Mo3ReS8 [Pmm2], -1% biaxial strain in the (010) plane / GFN1-xTB (tight binding) (remark: doubtful: it relaxed to a cell whose proportions differ from the given one's by over 8%) / volume: 17 Å³/atom
MoHfTi2C4 [P2/m, monoclinic] / PET-OMat-S (machine-learned potential) / shear modulus (Hill average): 183.7 GPa / Young's modulus (Hill average): 447.6 GPa / Poisson's ratio (Hill average): 0.218 / longitudinal speed of sound in a polycrystal: 7.943 km/s / transverse speed of sound in a polycrystal: 4.769 km/s / elastic Debye temperature: 711.7 K
Sb2SeTe2, 2D slab, ε = +3% along the shortest lattice translation, zero transverse strain / HSE06@PBE / electron affinity: 4.5 eV
Zr2TiO6 [Immm, orthorhombic] / GGA-PBE / formation energy: -3.1 eV/atom